First-principles data

compound & symmetry & case & theory & local magnetic moment on Ta in the most stable configuration [Bohr magnetons] & defect-induced volume change upon relaxation, lowest-energy state [Å3] & minimum Ta-B distance in the ground state [Å] & minimum Ta-Hf distance in the ground state [Å] \\
\hline
hafnium diboride & #191 & diffusion of interstitial Ta & r2SCAN & 0 & 33.4 & 2.00 & 2.51 \\